{"compound": "B4CdCo4Pb", "space_group": "Cmmm", "method": "PBE", "density of states within about 0.2 eV of the Fermi energy [states/eV per atom]": 0.646}
{"compound": "GeSSnTe", "space_group": "P4/mmm", "system": "pressure: 1 GPa", "method": "MACE-MPA-0 (machine-learned potential)", "mean atomic volume [Å^3/atom]": 25.9}
{"compound": "KNaHI", "space_group": "P4mm", "method": "r2SCAN", "elastic stiffness constant C33 [GPa]": 27.87, "elastic stiffness constant C44 [GPa]": 0.47, "Poisson's ratio (Hill)": 0.367}
{"compound": "AlMn6Si", "space_group": "Pm-3", "method": "PBE", "ΔEf [eV atom⁻¹]": -0.18}
{"compound": "Ge2S2SeTe", "space_group": "P3m1", "method": "r2SCAN", "remark": "doubtful: it includes the strain energy of another functional's geometry", "ΔEf [eV atom⁻¹]": -0.08}
{"compound": "Ba2Se6SnZr", "space_group": "P4/mmm", "method": "PBE", "density of states within about 0.2 eV of the Fermi energy [states/eV per atom]": 0.473}
{"compound": "VReS4", "space_group": "P-6m2", "system": "+3% biaxial strain in the (0001) plane", "method": "PBE+D3(BJ)", "lattice constant a [angstrom]": 3.227, "lattice parameter c [angstrom]": 11.35, "crystallographic density Dx [g cm⁻³]": 5.928, "mean nearest-neighbour (NN) spacing [angstrom]": 2.374, "minimum distance from Re to its nearest neighbors [angstrom]": 2.392, "longest Re–X distance (X = first-shell neighbor) [angstrom]": 2.392}
{"compound": "PtCo2Ni", "space_group": "P4/mmm", "method": "EAM (force field)", "isotropic shear modulus μ (Hill approximation) [GPa]": 58.15, "Young's modulus (Voigt–Reuss–Hill average) [GPa]": 158.9, "elastic stiffness constant C11 [GPa]": 235.1, "elastic stiffness constant C12 [GPa]": 176.3, "elastic stiffness constant C13 [GPa]": 178.6, "elastic stiffness constant C33 [GPa]": 241.3}